[DFT-PBEsol] CoPt3Ni3(010) slab [Imm2, orthorhombic], 9.0 Å thin film: average DOS within approximately ±0.2 eV of the Fermi level = 1.397 states/eV per atom, spin polarization around the Fermi energy = -58.07 %, highest spin magnetic moment among all atomic sites = 2.019 μB
[DFT-PBEsol] NiSe2V2O10 [P-1, triclinic], Ni_Se^0, 30-site supercell: average outward displacement of the defect's nearest neighbors = 0.098 Å, displacement d_max of the most displaced host atom = 0.416 Å
[r2SCAN+D3(BJ)] 4H(b)-TaSe2, Cl_Se (site 1 of 2), substitution level 1/24: average DOS within approximately ±0.4 eV of the Fermi level = 0.554 states/eV per atom
[DFT-PBEsol] BaFeRhAs2(100) slab [I-4m2, tetragonal], 6.0 Å thin film: magnetic moment = 0.37 μB/atom
[DFT-HSE06] HfB2, (10-11)-oriented slab, about 15 Å thick, with vanadium in place of the outermost hafnium: average DOS within approximately ±0.2 eV of the Fermi level = 0.162 states/eV per atom
[HSE03] AlCoNiCu [Pmmm]: average DOS within approximately ±0.4 eV of the Fermi level = 0.355 states/eV per atom, spin polarization around the Fermi energy = -7.53 %, highest spin magnetic moment among all atomic sites = 1.884 μB
[OFR2] MgAg4Al2 [R-3m, rhombohedral]: average DOS within approximately ±0.4 eV of the Fermi level = 0.279 states/eV per atom
[DFT-PBEsol] ZnO(100) slab [Pnma, orthorhombic], 19.8 Å thin film: surface energy per unit area = 0.78 J/m2
[DFT-PBEsol] Mo2P3As [Cm], (010) surface, 9.4 Å film: workfunction = 4.42 eV
[DFT-PBEsol] Ca4PdAu2Ag [R-3m, rhombohedral]: average DOS within approximately ±0.2 eV of the Fermi level = 0.623 states/eV per atom, modulus of rigidity (Hill average) = 21.55 GPa, E_Hill = 57.01 GPa, stiffness matrix element C11 = 84.79 GPa, stiffness matrix element C12 = 40.09 GPa, stiffness matrix element C13 = 35.04 GPa
[TPSS] ordered CuCNSe0.25S0.75 [R3m, rhombohedral] (remark: doubtful: it includes the strain energy of another functional's geometry): formation enthalpy = 0.20 eV per atom
[r2SCAN+D3(BJ)] ordered W0.5Mo0.5S2 [P-6m2, hexagonal], Bi_S (next to 3 Mo), substitution level 1/16: unit-cell edge length a = 3.178 Å, length of lattice vector c = 12.79 Å, mean dopant-site bond length (CN = 3) = 2.863 Å, change in average atomic volume = 3.951 %
[DFT-HSE06] RuCu2Al3(110) slab [P4/mmm, tetragonal], 12.8 Å thin film (remark: doubtful: it includes the strain energy of another functional's geometry): surface energy per unit area = 1.61 J/m2
[DFT-PBEsol] CeCoSb2(100) slab [P4/nmm, tetragonal], 6.5 Å thin film: magnetic moment = 0.11 μB/atom
[DFT (LDA)] TiSiC2 [P-4m2], B substituting for C, 1 in 16: net spin magnetisation per cell = 1 μB, highest spin magnetic moment among all atomic sites = 0.484 μB
[DFT-r2SCAN] Nb4AuZnC2 [P-6m2, hexagonal]: unit-cell edge length a = 3.151 Å, length of lattice vector c = 13.72 Å
[DFT (LDA)] SnPb5Se8 [C2/m] (remark: doubtful: it includes the strain energy of another functional's geometry): formation enthalpy = -0.28 eV per atom
[DFT-HSE06] Ti8CoNi3 [C2/m] (remark: doubtful: a missing or small moment may come from starting with too little spin, or none): formation enthalpy = -0.22 eV per atom
[DFT-PBEsol] CuCo2As2O8 [P-1], (001) surface, 18.7 Å film: magnetic moment = 0.54 μB/atom
[DFT-PBEsol] CaWF6(001) slab [Fm-3m, cubic], 12.6 Å thin film: workfunction = 3.52 eV
[DFT-HSE06] MgHgSe2 [Pmn21], neutral O interstitial, 32-atom cell: calculated width of the largest electronic gap close to EF = 1.349 eV, calculated energy separation between the highest filled and lowest empty states = 1.349 eV
[DFT-r2SCAN] CaY3Si8 [P-4m2, tetragonal]: unit-cell edge length a = 4.240 Å, length of lattice vector c = 13.19 Å
[DFT-PBEsol] W2Rh3Zn [P4/mmm, tetragonal]: stiffness matrix element C33 = 356.2 GPa, stiffness matrix element C44 = 168.6 GPa, Hill-averaged Poisson ratio = 0.282, polycrystalline longitudinal elastic wave velocity vl = 5.535 km s⁻¹, S-wave velocity of the polycrystalline material = 3.050 km s⁻¹, θD from the mean sound velocity = 419.4 K
[DFT-PBEsol] Ni6In2N(111) slab [Fm-3m, cubic], 4.3 Å thin film: workfunction = 4.86 eV
[r2SCAN+rVV10] Fe4Ni3 [P-1, triclinic], V_Ni^0 (site 2 of 3), 28-atom supercell, Fe-rich conditions (remark: doubtful: it includes the strain energy of another functional's geometry): formation energy = 2.05 eV
[PET-OMat-S (machine-learned potential)] Fe2AgS3 [Cmce, orthorhombic], Cd_Ag, substitution level 1/4: substitution energy E_sub = -0.44 eV
[DFT-r2SCAN] InGaAlSb3 [Amm2, orthorhombic], Si_Al, substitution level 1/4: average DOS within approximately ±0.4 eV of the Fermi level = 0.344 states/eV per atom
[PET-MAD-S 1.6 (machine-learned potential)] K2MgZrSeS3 [Pm]: formation enthalpy = -1.71 eV per atom
[SevenNet-l3i5 (machine-learned potential)] Ti6NO [P-31c, trigonal]: modulus of rigidity (Hill average) = 65.28 GPa, E_Hill = 170.5 GPa, stiffness matrix element C11 = 231.2 GPa, stiffness matrix element C12 = 99.01 GPa, stiffness matrix element C13 = 102.2 GPa, stiffness matrix element C33 = 249.8 GPa
[DFT-r2SCAN] Fe2Pt5Ni5 [C2/m, monoclinic], V_Ni^0 (next to 4 Ni and 8 Pt), 36-site supercell: average DOS within approximately ±0.4 eV of the Fermi level = 0.809 states/eV per atom, spin polarization around the Fermi energy = -56.31 %, net spin magnetisation per cell = 36.42 μB, highest spin magnetic moment among all atomic sites = 3.373 μB
[DFT-PBEsol] Mg6ZnAl [P-6m2, hexagonal], V_Zn^0, 48-site supercell: average DOS within approximately ±0.4 eV of the Fermi level = 0.380 states/eV per atom
[DFT-PBEsol] SrCa4Ag2 [P21/m, monoclinic]: average DOS within approximately ±0.4 eV of the Fermi level = 0.861 states/eV per atom, modulus of rigidity (Hill average) = 10.92 GPa, E_Hill = 28.62 GPa, Hill-averaged Poisson ratio = 0.311, polycrystalline longitudinal elastic wave velocity vl = 3.443 km s⁻¹, S-wave velocity of the polycrystalline material = 1.804 km s⁻¹